First-principles data

crystal & symmetry & system & theory & remark & vacuum work function [eV] & measured \\
\hline
FeOCl & Pmmn & sheet, 3 layers & rVV10 & not the ground state & 6.56 & - \\
L11 NiCu(11-20) surface & - & 7.5 Å thick & DFT-PBE & - & 4.42 & - \\
tetragonal Al2 Ni1 Ta1(100) surface & No. 119 & 5.7 Å thick & DFT-PBE & - & 4.30 & - \\
D023 ZrAl3 & I4/mmm & (100) surface, 4.0 Å film & DFT-r2SCAN & - & 3.94 & ZrAl3 (phase not stated): work function 3.31 eV (1400 K, approximate) \\
C1 Y2 & - & (11-20) slab, thickness t ≈ 7 Å & DFT-PBEsol & - & 2.79 & - \\
PtPdSi2 & Pmc21 & (010) surface, 12.2 Å film & DFT (LDA) & - & 5.08 & - \\
bcc Au(110) surface & - & 11.5 Å thick & PBE+D3(BJ) & - & 5.05 & Au (fcc, Fm-3m): work function 5.2 eV (single crystal, (110) face) \\
rhombohedral ordered In0.5Al0.5As0.5Sb0.5(11-20) surface & No. 160 & 5.9 Å thick & DFT-PBE & - & 4.19 & - \\